First-principles data

At the r2SCAN level, an O vacancy occupied by a single H atom in amorphous In-Ga-Zn-O (In:Ga:Zn = 3:2:1) (q = +1, H–In = 1.98 and 2.01 Å, nearest O at 2.68 Å from H) (remark: a learned potential made the glass; this method's wavenumbers just missed their lab check) shows a maximum harmonic vibrational wavenumber of H of 1146 cm-1 and a Bader charge of H of -0.46 e. At the r2SCAN level, H trapped at a vacancy of Al in Ta2AlC in P63/mmc (remark: not checked against measurements) shows a base-10 logarithm of the number of vacancies per host atom needed to bind half of the hydrogen atoms at 100 °C of -16.4, a base-10 logarithm of the number of vacancies per host atom needed to bind half of the hydrogen atoms at 400 °C of -9.2 and a base-10 logarithm of the number of vacancies per host atom needed to bind half of the hydrogen atoms at 800 °C of -5.8. According to PBE0-D3(BJ)//ωB97X-D3(BJ), the gas-phase dissociative ionization e⁻ + BH3(OMe2) → BH3 + Me2O⁺ + 2 e⁻ (remark: not checked against measurements) has a thermochemical onset at 0 K of 10.40 eV. According to r2SCAN+rVV10, a surface Ir atom (bonded to 9 Ir, and to Mo of the adsorbate; 0.2 Å above the adsorbate-free surface's top heavy atom) beside intact adsorbed MoF6 on bare Ir(111) (coverage 0.98 per nm²) (remark: partly dissociated, with a bond stretched by over 18%) has a d_min(Ir–Ir) of 2.71 Å, a longest Ir–Ir bond length of 2.80 Å and a substrate–adsorbate bond distance d(Ir–Mo) of 2.37 Å. According to transition-state theory on RPBE with r2SCAN+rVV10's prefactor, a single Ru adatom on Mo(110) with 0.25 ML Zn substituted into the top layer (remark: not checked against measurements; the added element's arrangement is assumed; the prefactor is assumed, and may be tenfold off) has a surface exchange rate per path for the adatom at 25 °C of 0.00072 s⁻¹, a surface exchange rate per path for the adatom at 100 °C of 0.88 s⁻¹, a surface exchange rate per path for the adatom at 250 °C of 3000 s⁻¹ and a surface exchange rate per path for the adatom at 400 °C of 270000 s⁻¹. According to r2SCAN, Sc on Zr's site next to interstitial H in monoclinic ZrO2 in P21/c (charge 0, C1 symmetry, atom: the defect's H, with 1 O and 1 Sc as neighbours) has a single-atom spring constant k_max along the stiffest direction with all other atoms clamped of 40.4 eV/Å², an on-site IFC (intermediate axis, other atoms fixed) of 3.00 eV/Å², an on-site force constant along the softest direction (all other atoms fixed) of 2.31 eV/Å² and a harmonic zero-point energy difference (H minus D) of 88 meV. At the HSE06 level, interstitial chlorine in amorphous indium zinc oxide (In:Zn = 1:1) (average over sites, Fermi energy at the conduction band bottom, with respect to ½Cl₂) (remark: a learned potential made the glass; not checked against measurements) shows a defect formation energy E^f[X^q] for q = -1 of -0.34 eV. According to harmonic transition-state theory on rev-vdW-DF2, H scission step SiH₂OC(CH₃)(CHC(CH₃)(O))* → SiHOC(CH₃)(CHC(CH₃)(O))* + H* on the (0001) facet of Ru (remark: this method missed its lab check on barriers) has a log10 of the rate constant of the forward reaction in s⁻¹ at 200 °C of 13.0, a log10 of the rate constant of the forward reaction in s⁻¹ at 300 °C of 13.1, a log10 of the rate constant of the forward reaction in s⁻¹ at 400 °C of 13.1 and a log10(k_rev/s⁻¹) at 300 °C, per site at unit coverages of 11.9. At the DD-PBE0 on HSE06 geometries level, the complex formed by a Ga vacancy and H in an interstitial position (V_Ga–Hᵢ) in zinc-blende GaAs (charge -1, spin 1/2, about Cs symmetry, nucleus: As with 3 Ga at 2.43 to 2.46 Å, with the most spin, mean of 2 alike) (remark: probably depends on the cell's size) shows an arsenic-75 quadrupolar coupling constant C_Q of 35.0 MHz and a ∫(ρ↑ − ρ↓) dV over the atom's Voronoi cell of 0.206 electrons. At the HSE06-D3//r2SCAN+rVV10 level, EtSH adsorbed on fluorinated wurtzite ZnO(10-10), with 11.9 F per nm² (not dissociated, surface concentration 0.75E14 cm-2) (remark: not checked against measurements; the surface is metastable, as it has a lower form; a bond of the surface opens) shows an adsorption energy (negative if bound) of -1.10 eV. According to r2SCAN+rVV10, the P21/c monoclinic phase of HfO₂ with Si dopants occupying 6.25% of cation sites (lattice-matched to the polar phase's (001) plane under +3% biaxial strain, own minimum-energy orientation, cation disorder from a single Hf₃₀Si₂O₆₄ SQS) has a calculated density of 9.603 g/cc and an effective polar optical phonon frequency of 339 cm-1. According to HSE06 on r2SCAN geometries, an In atom (bonded to 5 O; 2.76 Å from the defect) at interstitial H (charge +1; as a hydroxyl; nearest metals In at 2.5 Å, Zn at 2.6 Å, In at 2.8 Å, In at 2.8 Å and Zn at 2.8 Å) in amorphous In-Ga-Zn oxide (In:Ga:Zn = 3:1:1) (remark: such values missed their lab check, which had only other elements; a learned potential made the glass; includes a lasting rearrangement of the glass; the sign means little, as η is near 1) has a ¹¹⁵In C_Q of -199 MHz. According to transition-state theory on optB88-vdW//r2SCAN+rVV10, the reaction NH2* + benzotriazole → C6H4N3* + NH3 on a-Si₃N₄ with 4.3 NH₂/nm² and 4.3 NH/nm² (1.16 nm² supercell, gas pressure 10 Pa) (remark: not checked against measurements; its edge-sharing tetrahedra may be unusually reactive; one patch of a glass that a learned potential made; the slab has a lower form) has a k_B T² d ln k_des/dT for the gaseous product at 250 °C of 0.43 eV and a log10 of the rate coefficient for desorption of the gaseous product in s⁻¹ at 250 °C of 10.7. According to ωB97M-V//ωB97X-D3(BJ), IrO₂H₂⁻(g) → Ir(O)H₂⁻(g) + O(g) (remark: not checked against measurements; a ground state's spin is unsure) has a reaction energy for dissociation at 0 K of 4.30 eV. According to LDA on r2SCAN+rVV10 geometries, an unsupported (110) nanosheet comprising 6 cationic layers of t-Hf₀.₅Zr₀.₅O₂ (P42/nmc) (cations ordered in alternating Hf and Zr planes, 1 H₂O added to each face of the 26 Å² surface cell, Miller indices for a 3.6 × 3.6 × 5.2 Å cell) (remark: not checked against measurements) has an energy of the uncleaved crystal above the bulk monoclinic phase (space group P21/c) of 84.7 meV per cation. At the r2SCAN-D4//ωB97X-D3(BJ) level, the gas-phase reaction e + SnCl₂(NH₃) → SnCl(NH₃) + Cl⁺ + 2e (remark: not checked against measurements) shows a thermochemical onset at 0 K of 17.21 eV. According to PBE0-D3(BJ), the gas-phase reaction La(OtBu)3 → La(OH)(OtBu)2 + Me2C=CH2 (remark: not checked against measurements) has a ΔrH(298 K) of 74.8 kJ mol⁻¹ and a ΔrS(298 K, 1 bar) of 198 J/(mol K). According to rev-vdW-DF2, the band of the bend of OH bonded to Si (mixed with the Si-O stretch of OH bonded to Si; motion of the slab's own bonds; the 2nd highest in wavenumber of 4 such; one mode per cell) at the reacting site before the step O-H* + SiMe2(NMe2)2 → O-SiMe(NMe2)2* + CH4 on a-SiO₂ surface at a coverage of 4.1 OH/nm² (lateral cell size 1.5 nm²) (remark: such values missed their lab check in r2SCAN+rVV10; one small patch, and a learned potential made the glass) has a wave number (harmonic) of 1039 cm-1. At the rev-vdW-DF2 level, AlH2(acac) adsorbed on Al/Ir-terminated IrAl(110) (acac: acetylacetonate) (remark: a bond is so stretched that an adsorbate may be little more than its pieces) shows a shortest Al–Ir bond length between adsorbate and surface of 2.44 Å, a minimum Al-Al bond length between adsorbate and surface of 2.96 Å, a shortest H–Ir bond length between adsorbate and surface of 1.64 Å, a longest C–C bond in the adsorbed species of 1.49 Å, an Al–O bond length in the adsorbate of 1.82 Å and a C–O bond length in the adsorbate of 1.30 Å. According to r2SCAN+rVV10, the ligand transfer F* + Zn(CH3)2 → CH3* + ZnF(CH3), which hands CH3 to a top Al atom (originally bonded to 3 O and 3 F) on fluorinated alpha-Al₂O₃(0001), 15.3 F/nm² (lateral cell area of 1.37 nm²) (remark: not checked against measurements; a surface atom is also pulled from its site) has an energy of the adsorbed products relative to the separated reactants, before desorption of 1.15 eV. According to PBEsol on HSE06 geometries, S substituting for O (S_O) in monoclinic HfO₂ (charge -1, spin 1/2, on the O site with 3 Hf at a mean 2.08 Å, about C1 symmetry, nucleus: O with 3 Hf at 2.02 to 2.15 Å, 2.15 Å from the atom with the most spin) has an a_iso(¹⁷O) of -1.38 MHz, an A_dip(¹⁷O) (A∥ = A_iso + 2A_dip) of -1.76 MHz, a ¹⁷O NQCC of 1.24 MHz and a ∫(ρ↑ − ρ↓) dV over the atom's Voronoi cell of 0.046 electrons. At the ωB97M-V/SMD//B3LYP-D4 with no outer waters level, the aqueous species Ru(C₄H₅NO₄)(H₂O)₃⁺ (octahedral, doublet, ligand bound by 1 amine N and 2 carboxyl O; ligand, in any protonation state: iminodiacetate) shows a Wiberg bond index between Ru and the carboxyl O of the ligand of 0.53, a Ru–N(amine) Wiberg bond index of 0.47, a smallest Wiberg bond order among the Ru–OH2 bonds of 0.26 and a largest Ru–water Wiberg bond order of 0.32. According to r2SCAN+rVV10//rev-vdW-DF2, surface decomposition of AlBrCl* to AlBr* + Cl* on the Al termination of Al₃Ta(110) (remark: the same calculation in rev-vdW-DF2 missed its lab check; the top lies below the separated reactants or products) has an E_a from the adsorbed reactant of 0.58 eV. At the ωB97M-V//ωB97X-D3(BJ) level, the gas-phase dissociation SnMeI⁻ → SnMe⁻ + I (remark: not checked against measurements) shows a reaction energy for dissociation at 0 K of 3.27 eV. According to r2SCAN+rVV10//rev-vdW-DF2, the reaction Ni(CH2CHCH2)Cp(g) + Si2H6(g) → NiSi2(s) + 4 C2H2(g) + 4 H2(g) (remark: this method missed its lab check, putting depositions too far uphill) has a reaction energy (electronic) of 7.17 eV, a reaction free energy at 200 °C with each gas at 1 bar of 2.68 eV, a reaction free energy at 300 °C with each gas at 1 bar of 1.88 eV and a reaction free energy at 400 °C with each gas at 1 bar of 1.06 eV. At the RPBE on rescaled r2SCAN geometries level, a suspended 0.44 nm diameter [21̄1̄0]-oriented nanowire of hexagonal Os in #194 (temperature 300 K, axial current flow, 3 atoms in the 1D unit cell) (remark: not checked against measurements) shows a ballistic electrical conductance for a chemical potential shift of -0.2 eV of 2.42 G₀, a ballistic electrical conductance for a chemical potential shift of -0.1 eV of 2.67 G₀, a ballistic electrical conductance for a chemical potential shift of +0.1 eV of 2.37 G₀ and a ballistic electrical conductance for a chemical potential shift of +0.2 eV of 3.20 G₀. At the PBEsol level, the band of the Si-Cl stretch of Cl bonded to Si (mixed with the motion of the slab's own bonds; one mode per cell) at the reacting site before the step Cl* + H* → HCl(g) (at neighbouring atoms of two dimers in one row (Si-Cl and Sn-H)) on otherwise clean Si(001)-2×1 (2.4 nm² cell) shows a mean bond length ⟨r⟩ of the stretching bonds of 2.078 Å. According to rev-vdW-DF2//r2SCAN+rVV10, the reaction [C6H6N]* + HfCpCl3 → Cl* + [C6H6N]Hf(C5H5)Cl2 (HfCpCl3 = trichloro(cyclopentadienyl)hafnium) at a full inhibitor layer of aniline (bound by aniline → C6H6N* + ½ H2; 5.4 per nm²) on clean (111) facet of Cu (lateral cell area: 1.48 nm²) (remark: not checked against measurements; a surface atom is drawn up, over an unknown barrier; an inhibitor lifts off the surface, over an unknown barrier; from a constrained structure, not a true saddle; includes a rearrangement of the surface; the top may be a constrained point on the way into the layer; the true top may be higher) has an E_TS relative to the separated reactants of 1.06 eV and a transition-state energy relative to the adsorbed state of 1.48 eV. According to HSE06, the complex formed by B substituting for C and F in an interstitial position (B_C–Fᵢ) in 4H-SiC in #186 (most stable geometry for each charge state) (remark: not checked against measurements) has a CTL (+2/+1) referenced to the valence band edge, cell volume changed hydrostatically by -1.5% of 0.416 eV, a CTL (+2/+1) referenced to the valence band edge, cell volume changed hydrostatically by +1.5% of 0.404 eV, a thermodynamic transition level (+2/+1) relative to the valence band maximum, uniaxial stress along [100] giving -1% strain, energetically preferred orientation of 0.257 eV and a thermodynamic transition level (+2/+1) relative to the valence band maximum, uniaxial stress along [100] giving +1% strain, energetically preferred orientation of 0.457 eV. At the r2SCAN+rVV10 level, a Cl atom (bonded to Ta of the surface) of reacted SiHCl3 (split into Cl2HSi (on Ta) and Cl (on Ta)) on distorted cubic TaN(100) without adsorbates (coverage = 0.65/nm2) (remark: the thin slab distorts; the surface is metastable, as it has a lower form; other products may be lower) shows an adsorbate–substrate bond distance d(Cl–Ta) of 2.41 Å and a height above the topmost non-hydrogen atom of the adsorbate-free surface of 1.9 Å. According to harmonic transition-state theory on r2SCAN+rVV10//rev-vdW-DF2, the reaction RhF* → Rh* + F* on Rh(111) (remark: the same calculation in rev-vdW-DF2 missed its lab check on barriers; the slab's lower magnetic state isn't used) has a log10 of the rate constant of the forward reaction in s⁻¹ at 200 °C of 5.2, a log10 of the rate constant of the forward reaction in s⁻¹ at 300 °C of 6.5, a log10 of the rate constant of the forward reaction in s⁻¹ at 400 °C of 7.4 and a log10(k_rev/s⁻¹) at 300 °C, per site at unit coverages of 11.3. According to transition-state theory on ωB97M-V//r2SCAN+rVV10 with a CCSD(T) cluster correction, the reaction Ge-H* + BCl3 → Ge-BCl2* + HCl (ligand exchange on a hydrogen-ended surface) on Ge(100)-(2×1), with one H on each dimer atom (1.28 nm² cell) (remark: not checked against measurements) has a log10 of the surface reaction rate constant in s⁻¹, starting from the adsorbed state, at 300 °C of 0.5 and a log10 of the surface reaction rate constant in s⁻¹, starting from the adsorbed state, at 400 °C of 2.4.